{"compound": "ordered Si2.5Ge0.5N4", "space_group": "Pm", "method": "PBEsol+D3", "remark": "doubtful: it includes the strain energy of another functional's geometry", "energy of mixing from Si3N4 and Ge3N4 in the P63/m structure [meV/atom]": 12.39}